Simulation summary

NbV5Fe2 (I4/mmm, #139); DFT-PBEsol; mean atomic volume 13 Å³ per atom
TiMoS3Te (P3m1, #156), In-on-Mo substitution (next to 6 S), on 1 of 6 sublattice sites; OFR2 (remark: doubtful: it includes the strain energy of another functional's geometry); substitutional energy 3.4 eV